DFT results

With r²SCAN-D4//ωB97X-D3(BJ), we obtain for neutral loss of CO on electron ionization of gaseous Mo(CO)5(N2) (products: Mo(CO)4(N2)⁺ + CO + 2 e⁻) (remark: not checked against measurements) an Eth (thermochemical, 0 K) of 10.03 eV.

Calculations on the gas-phase dissociative ionization e⁻ + SMe → CH3 + S⁺ + 2 e⁻ (parent molecule: methanethiyl radical) with CCSD(T)//ωB97X-D3(BJ) (remark: not checked against measurements) yield an Eth (thermochemical, 0 K) of 13.27 eV.

Calculations on the gas-phase ion-pair formation e⁻ + SiHMe3 → SiMe3⁺ + H⁻ + e⁻ with ωB97M-V//ωB97X-D3(BJ) (remark: not checked against measurements) yield an Eth (thermochemical, 0 K) of 9.34 eV.

With PBE0-D3(BJ)//ωB97X-D3(BJ), we obtain for the loss of H⁻ from CHClBr on gas-phase electron attachment to leave neutral CClBr (remark: not checked against measurements) an Eth (thermochemical, 0 K) of 3.22 eV.

Calculations on the InH2(AsH3)⁻ + H dissociation channel of electron attachment to an isolated InH3(AsH3) molecule with ωB97M-V//ωB97X-D3(BJ) (remark: not checked against measurements) yield an Eth (thermochemical, 0 K) of 1.79 eV.

Calculations on the gas-phase ion-pair formation e⁻ + MgCl → Mg⁺ + Cl⁻ + e⁻ with r²SCAN-D4//ωB97X-D3(BJ) (remark: not checked against measurements) yield an Eth (thermochemical, 0 K) of 7.34 eV.

Calculations on the formation of the AsH3⁺/InCl3⁻ ion pair in electron collisions with free InCl3(AsH3) molecules with r²SCAN-D4//ωB97X-D3(BJ) (remark: not checked against measurements) yield an Eth (thermochemical, 0 K) of 7.77 eV.

With r²SCAN-D4//ωB97X-D3(BJ), we obtain for the gas-phase dissociative ionization e⁻ + i-C3F7OCH3 → i-C3F7 + OCH3⁺ (rearranged) + 2 e⁻ (parent molecule: heptafluoroisopropyl methyl ether) an Eth (thermochemical, 0 K) of 11.00 eV.

With ωB97M-V//ωB97X-D3(BJ), we obtain for the gas-phase dissociative ionization e⁻ + SnMe2(SiH3) → SnMe(SiH3)⁺ (rearranged) + CH3 + 2 e⁻ (remark: not checked against measurements) an Eth (thermochemical, 0 K) of 8.84 eV.

Calculations on the MoCl4⁻ + S dissociation channel of electron attachment to an isolated MoSCl4 molecule with ωB97M-V//ωB97X-D3(BJ) (remark: not checked against measurements; unsure, as CCSD(T) disagrees) yield an Eth (thermochemical, 0 K) of -0.49 eV.

Calculations on the gas-phase ion-pair formation e⁻ + SiH2(NHtBu)2 → SiH(NHtBu)2⁺ + H⁻ + e⁻ with PBE0-D3(BJ)//ωB97X-D3(BJ) (remark: not checked against measurements) yield an Eth (thermochemical, 0 K) of 8.42 eV.

With r²SCAN-D4//ωB97X-D3(BJ), we obtain for the gas-phase dissociative ionization e⁻ + MoCp2Me2 → MoCpMe2⁺ + Cp + 2 e⁻ (remark: not checked against measurements; a ground state's spin is unsure) an Eth (thermochemical, 0 K) of 9.48 eV.

With r²SCAN-D4//ωB97X-D3(BJ), we obtain for the gas-phase DEA pathway from Cr(PF3)3 to the fragment anion PF3⁻ and its neutral counterpart Cr(PF3)2 (remark: not checked against measurements; a ground state's spin is unsure) an Eth (thermochemical, 0 K) of 1.49 eV.

Calculations on the I⁻ + FeI(CO)2⁺ ion-pair channel of gas-phase FeI2(CO)2 under electron impact with B2GP-PLYP-D3(BJ)//ωB97X-D3(BJ) (remark: not checked against measurements; a ground state's spin is unsure) yield an Eth (thermochemical, 0 K) of 6.90 eV.

With B2GP-PLYP-D3(BJ)//ωB97X-D3(BJ), we obtain for the formation of rearranged Zn(O2CH)⁻ and neutral Cl by DEA to ZnCl(O2CH) in the gas phase (remark: not checked against measurements) an Eth (thermochemical, 0 K) of 2.38 eV.

Calculations on the gas-phase dissociative ionization e⁻ + LaCl2(NEtMe) → LaCl2 + NEtMe⁺ (rearranged) + 2 e⁻ with PBE0-D3(BJ)//ωB97X-D3(BJ) (remark: not checked against measurements) yield an Eth (thermochemical, 0 K) of 8.93 eV.

Calculations on the gas-phase dissociative electron attachment e⁻ + Nb(vinyl)F4 → NbF4⁻ + C2H3 with ωB97M-V//ωB97X-D3(BJ) (remark: not checked against measurements) yield an Eth (thermochemical, 0 K) of 1.01 eV.

With CCSD(T)//ωB97X-D3(BJ), we obtain for the gas-phase dissociative ionization e⁻ + TaCl(OMe) → Ta(OMe)⁺ + Cl + 2 e⁻ (remark: not checked against measurements; a ground state's spin is unsure) an Eth (thermochemical, 0 K) of 11.94 eV.

Calculations on the gas-phase dissociative electron attachment e⁻ + TiCpCl2 → TiCpCl + Cl⁻ with ωB97M-V//ωB97X-D3(BJ) (remark: not checked against measurements) yield an Eth (thermochemical, 0 K) of 0.78 eV.

Calculations on the Ru(CO)3⁻ + F dissociation channel of electron attachment to an isolated RuF(CO)3 molecule with ωB97M-V//ωB97X-D3(BJ) (remark: not checked against measurements; unsure, as CCSD(T) disagrees) yield an Eth (thermochemical, 0 K) of 2.79 eV.

With ωB97M-V//ωB97X-D3(BJ), we obtain for the gas-phase dissociative ionization e⁻ + GeH2(py) → GeH(py) + H⁺ + 2 e⁻ (py: pyridine) (remark: not checked against measurements) an Eth (thermochemical, 0 K) of 16.38 eV.

Calculations on IrCl⁻ formation through loss of neutral OH in DEA to gaseous IrCl(OH) with B2GP-PLYP-D3(BJ)//ωB97X-D3(BJ) (remark: not checked against measurements; a ground state's spin is unsure) yield an Eth (thermochemical, 0 K) of 1.93 eV.

Calculations on the gas-phase DEA pathway from (CF3)2CHOH to the fragment anion CF3⁻ and its neutral counterpart CF3CHOH (parent molecule: hexafluoroisopropanol) with ωB97M-V//ωB97X-D3(BJ) (remark: not checked against measurements) yield an Eth (thermochemical, 0 K) of 2.01 eV.

With ωB97M-V//ωB97X-D3(BJ), we obtain for the PH2⁻ + O dissociation channel of electron attachment to an isolated P(O)H2 molecule (remark: not checked against measurements) an Eth (thermochemical, 0 K) of 3.39 eV.

With CCSD(T)//ωB97X-D3(BJ), we obtain for the gas-phase dissociative ionization e⁻ + phenol → OPh + H⁺ + 2 e⁻ an Eth (thermochemical, 0 K) of 17.33 eV.

Calculations on gas-phase NH2⁺ formation via e⁻ + NiCl(NH2) → NiCl + NH2⁺ + 2e⁻ with ωB97M-V//ωB97X-D3(BJ) (remark: not checked against measurements; an electronic state is unsure) yield an Eth (thermochemical, 0 K) of 14.15 eV.

Calculations on gas-phase CO⁺ formation via e⁻ + FeI(CO) → FeI + CO⁺ + 2e⁻ with PBE0-D3(BJ)//ωB97X-D3(BJ) (remark: not checked against measurements; a ground state's spin is unsure) yield an Eth (thermochemical, 0 K) of 15.80 eV.

With r²SCAN-D4//ωB97X-D3(BJ), we obtain for neutral loss of PF3 on electron ionization of gaseous IrH(PF3) (products: IrH⁺ + PF3 + 2 e⁻) (remark: not checked against measurements; includes a large, rough spin-orbit shift) an Eth (thermochemical, 0 K) of 11.35 eV.

With CCSD(T)//ωB97X-D3(BJ), we obtain for MoBr(CO)2⁻ formation through loss of neutral CO in DEA to gaseous MoBr(CO)3 (remark: not checked against measurements) an Eth (thermochemical, 0 K) of -0.77 eV.

Calculations on the loss of Cl⁻ from ClCN on gas-phase electron attachment to leave neutral CN (parent molecule: cyanogen chloride) with r²SCAN-D4//ωB97X-D3(BJ) (remark: not checked against measurements) yield an Eth (thermochemical, 0 K) of 0.87 eV.

With ωB97M-V//ωB97X-D3(BJ), we obtain for the gas-phase dissociative ionization e⁻ + Mo(CO)4(CNMe) → Mo(CO)4 + CNMe⁺ + 2 e⁻ (CNMe: methyl isocyanide) (remark: not checked against measurements) an Eth (thermochemical, 0 K) of 13.13 eV.

With B2GP-PLYP-D3(BJ)//ωB97X-D3(BJ), we obtain for the loss of Cl⁻ from Si2HCl5 on gas-phase electron attachment to leave neutral SiCl3SiHCl (parent molecule: pentachlorodisilane) (remark: not checked against measurements) an Eth (thermochemical, 0 K) of 1.02 eV.